Calculated properties

Calculations on Mn4As3 [C2/m, #12] with r²SCAN yield a distance between the nearest manganese and arsenic atoms of 2.50 Å. With r²SCAN, we obtain for TaRuRhCu [F-43m, #216] a mean atoms-in-molecules (AIM) charge on Ta of 1.45 e, a mean atoms-in-molecules (AIM) charge on Ru of -0.68 e, a mean atoms-in-molecules (AIM) charge on Rh of -0.81 e and a mean atoms-in-molecules (AIM) charge on Cu of 0.04 e.